When InGa3As3Sb [Pm] (lattice fixed to that of InGa3P3Sb) is calculated with PET-OMat-S (machine-learned potential), the lowest ω_opt(Γ) (< 0 if imaginary) is 18.32 1/cm. We ran r2SCAN on ReAlPb [P4/nmm] and found that its electronic DOS in a window of about ±0.2 eV centered on the Fermi energy is 0.576 states/eV per atom. When Ni2Cd3 [P-3m1] (lattice fixed to that of Pd2Cd3) is calculated with r2SCAN, the electronic DOS in a window of about ±0.2 eV centered on the Fermi energy is 0.616 states/eV per atom. We ran PBEsol on MgIn2ZrN4 [I-42m] and found that its theoretical electronic band gap is 1.38 eV.